The reaction O-H* + HfCp(OMe)3 → O-Hf(C5H5)(OMe)2* + MeOH (HfCp(OMe)3 = (cyclopentadienyl)trimethoxohafnium) at a full inhibitor layer of acetic acid (bound by AcOH + OH* → C2H3O2* + H2O; 6.7 per nm²), less one molecule per cell, on a-HfO2 with a surface OH coverage of 6.7 per nm² (1.19 nm² of surface per supercell) was studied in r²SCAN+rVV10 (remark: not checked against measurements; a spectator ligand has slipped on or left its metal; an unconfirmed saddle; one patch of a glass that a learned potential made; other bonds change too), where its TS energy relative to separated reactants equals -0.34 eV, its activation barrier relative to the adsorbed state equals 0.57 eV and its inhibitor-induced shift in transition-state energy (inhibited minus uninhibited surface, each at its best site) equals 1.66 eV.

Within rev-vdW-DF2//r²SCAN+rVV10, the reaction Ru(tmm)(CO)3 → Ru(tmm)(CO)2* + CO (Ru(tmm)(CO)3 = tricarbonyl(trimethylenemethane)ruthenium) at a full inhibitor layer of bis(dimethylamino)dimethylsilane (bound by SiMe2(NMe2)2 + H* → SiC4H12N* + C2H7N; 0.7 per nm²) on methyl-functionalized amorphous SiO2 (model of SiOCH) with 2.8 Si-CH3/nm² and 1.4 OH/nm² (1.45 nm² of surface per supercell) (remark: not checked against measurements; a spectator ligand has slipped on or left its metal; from a constrained structure, not a true saddle; one patch of a glass that a learned potential made; the constraint may raise the top; the slab may have a lower form; the true top may be higher) is found to have a TS energy relative to separated reactants of 2.04 eV and an inhibitor-induced shift in transition-state energy (inhibited minus uninhibited surface, each at its best site) of 0.83 eV.

The reaction O-H* + Mo(C6H6)2 → O-Mo(C6H6)(C6H6·H)* on amorphous MoO3 with 4.1 OH per nm² (a model of molybdenum's native oxide) (1.46 nm² cell, gas at 10 Pa) was studied in transition-state theory on rev-vdW-DF2//r²SCAN+rVV10 (remark: this method missed its lab check on sticking probabilities; a higher saddle may lie on the way; a lower path may exist; a structure isn't fully relaxed; an unconfirmed saddle; an upper limit; one patch of a glass that a learned potential made; with estimated vibrations), where its log10 of the rate constant from the adsorbed state in s⁻¹ at 250 °C equals 4.8.

Within rev-vdW-DF2//r²SCAN+rVV10, the reaction [C6H5N]H* + CoCp(CO)2 → [C6H5N]Co(CO)2* + CpH (CoCp(CO)2 = dicarbonyl(cyclopentadienyl)cobalt) at a full inhibitor layer of aniline (bound by aniline → C6H6N* + ½ H2; 2.0 per nm²) on bare Co(0001) (1.47 nm² cell) (remark: not checked against measurements) is found to have a TS energy relative to separated reactants of 0.89 eV, an activation barrier relative to the adsorbed state of 1.60 eV, a reaction energy to the adsorbed products, relative to the separated reactants of 0.41 eV and a reaction energy between isolated reactants and isolated products of -0.37 eV.

Within transition-state theory on r²SCAN+rVV10, bis(ethylcyclopentadienyl)ruthenium adsorbed on a full inhibitor layer of 3-hexyne (bound by hexyne + H* → C6H11*; 3.1 per nm²) on TiN(111), with a full layer of O in the places of the next N, and H on one O in three (1.62 nm² cell, gas at 10 Pa) (remark: not checked against measurements; with estimated vibrations) is found to have a log10 of the equilibrium site occupancy (fraction of sites) by the intact molecule at 250 °C, neglecting reactions of -9.0.

Within transition-state theory on optB88-vdW//r²SCAN+rVV10, triisobutylaluminium adsorbed on a full inhibitor layer of aniline (bound by aniline → C6H6N* + ½ H2; 1.9 per nm²), less one molecule per cell, on bare Ru(0001) (1.57 nm² cell) (remark: not checked against measurements; with estimated vibrations) is found to have an activation energy of non-dissociative desorption at 250 °C (Arrhenius) of 2.19 eV, a decadic logarithm of the molecular desorption rate constant in s⁻¹ at 150 °C of -6.6, a decadic logarithm of the molecular desorption rate constant in s⁻¹ at 250 °C of -1.6 and a decadic logarithm of the molecular desorption rate constant in s⁻¹ at 350 °C of 1.8.

Bis(ethylcyclopentadienyl)ruthenium adsorbed on a full inhibitor layer of butanethiol (bound by BuSH + NH2* → C4H9S* + NH3; 3.4 per nm²) on Si(100)-(2×1), with one NH2 and one H on each dimer, and every NH2 on the same side of the row (1.18 nm² cell) was studied in transition-state theory on r²SCAN+rVV10 (remark: not checked against measurements; with estimated vibrations), where its activation energy of non-dissociative desorption at 250 °C (Arrhenius) equals 0.57 eV, its log10 of the pre-exponential factor for molecular desorption in s⁻¹ at 250 °C equals 18.2, its decadic logarithm of the molecular desorption rate constant in s⁻¹ at 150 °C equals 11.4 and its decadic logarithm of the molecular desorption rate constant in s⁻¹ at 250 °C equals 12.7.

HfCl4 adsorbed on a full inhibitor layer of phenylphosphonic acid (bound by PhPO3H2 → PC6H6O3* + ½ H2; 2.0 per nm²) on bare tungsten(110) (1.48 nm² of surface per supercell) was studied in r²SCAN+rVV10 (remark: not checked against measurements), where its energy of molecular adsorption, with negative values meaning bound equals -1.51 eV.

Within r²SCAN+rVV10, MoO2Cl2 adsorbed on hydroxylated rutile SnO2(110) with terminal and bridging OH at 4.7 and 4.7 per nm² respectively (1.29 nm² of surface per supercell) (remark: sensitive to the slab's thickness) is found to have a minimum Mo(molecule)–O(surface) distance of 2.19 Å, a minimum O(molecule)–H(surface) distance of 1.54 Å, a minimum Cl(molecule)–H(surface) distance of 2.38 Å, a maximum Mo-Cl bond elongation upon adsorption of 6 % and a net charge of the adsorbed molecule by Bader charge analysis of -0.12 e.

H2 adsorbed on hydroxylated monoclinic ZrO2(-111), with 4.5 bridging OH per nm², carrying the product of O-H* + Ru(dmpd)2 → O-Ru(dmpd)* + Hdmpd (1.33 nm² of surface per supercell) was studied in transition-state theory on ωB97M-V//r²SCAN+rVV10 (remark: not checked against measurements; includes a rearrangement of the surface; the precursor's own reaction is doubtful), where its activation energy of non-dissociative desorption at 250 °C (Arrhenius) equals 0.39 eV, its decadic logarithm of the molecular desorption rate constant in s⁻¹ at 150 °C equals 11.1, its decadic logarithm of the molecular desorption rate constant in s⁻¹ at 250 °C equals 12.0, its decadic logarithm of the molecular desorption rate constant in s⁻¹ at 350 °C equals 12.6 and its decadic logarithm of the molecular desorption rate constant in s⁻¹ at 450 °C equals 13.0.

SiCl4 adsorbed on Ge(100)-(2×1), with one H on each dimer atom (1.28 nm² cell) was studied in r²SCAN+rVV10, where its minimum Si(molecule)–H(surface) distance equals 3.06 Å.

Within r²SCAN+rVV10, a full inhibitor layer of pyridine (bound by pyridine → pyridine*) on OH-terminated disordered RuO2 layer on Ru(0001) at 3.8 OH/nm², modelling native ruthenium oxide (in-plane cell area 1.57 nm², areal density of 1.9 molecules/nm²) (remark: this method missed its lab check on layers' densities and losses; one more molecule would fit; one patch of a glass that a learned potential made) is found to have a mean per-molecule reaction energy (ΔE) of -1.57 eV.